First-principles data

antifluorite lithium telluride, uniaxially strained by -1.2% along [111] by PET-OMAD-S+D3(BJ) (machine-learned potential) → Tr(κL)/3 at room temperature 10.05 W/(m K), lattice contribution to the thermal conductivity normal to the c axis at room temperature 10.13 W/(m K), lattice contribution to the c-axis thermal conductivity at room temperature 9.905 W/(m K), average lattice thermal conductivity of the isotopically pure crystal at room temperature 10.84 W/(m K)
zinc-blende cadmium sulfide in #216, +3% (001) biaxial strain by PET-OMAD-S (machine-learned potential) (remark: doubtful) → Tr(κL)/3 at room temperature 17.69 W/(m K), lattice contribution to the thermal conductivity normal to the c axis at room temperature 18.54 W/(m K), lattice contribution to the c-axis thermal conductivity at room temperature 15.99 W/(m K), average lattice thermal conductivity of the isotopically pure crystal at room temperature 18.63 W/(m K); vs measured: unstrained CdS (P63mc): thermal conductivity = 0.2 W/(cm K) (300 K), thermal conductivity = 20 W/(m K) (along c, 300 K); unstrained CdS (greenockite, P63mc): thermal conductivity = 14 W/(m K) (in the basal plane)
GaInP2 in P3m1 by PET-OMat-S (machine-learned potential) → Tr(κL)/3 at room temperature 40.20 W/(m K), lattice contribution to the thermal conductivity normal to the c axis at room temperature 41.27 W/(m K), lattice contribution to the c-axis thermal conductivity at room temperature 38.06 W/(m K), average lattice thermal conductivity of the isotopically pure crystal at room temperature 41.06 W/(m K)
B3 aluminum phosphide, +1% (001) biaxial strain by PET-OMat-S (machine-learned potential) → Tr(κL)/3 at room temperature 86.67 W/(m K), lattice contribution to the thermal conductivity normal to the c axis at room temperature 87.38 W/(m K), lattice contribution to the c-axis thermal conductivity at room temperature 85.26 W/(m K), average lattice thermal conductivity of the isotopically pure crystal at room temperature 86.67 W/(m K); vs measured: unstrained AlP (F-43m): thermal conductivity = 0.9 W/(cm K) (300 K); unstrained AlP (zincblende, F-43m): thermal conductivity = 90 W/(m K) (298 K)